DyMn2Si2(001) surface (space group I4/mmm); RPBE; nitrogen adsorption energy calculated with the RPBE functional -1.11 eV
Au3GeLa4(001) surface (space group Pmm2); RPBE; nitrogen adsorption energy calculated with the RPBE functional -0.78 eV